Simulation summary

HSE12s run on YGe2 in I4/mmm (remark: doubtful: it includes the strain energy of another functional's geometry) finished: energy per atom referenced to the AlB2-type structure = 140.3 meV/atom